First-principles data

Pb3Se2S (space group Cmcm) was studied in mBJ, where its electron effective mass equals 0.12 mₑ.